DFT results

crystal & space group & method & electron effective mass [electron masses] \\
\hline
monoclinic MnGeS$_4$ & C2/m & r2SCAN+rVV10 & 0.78 \\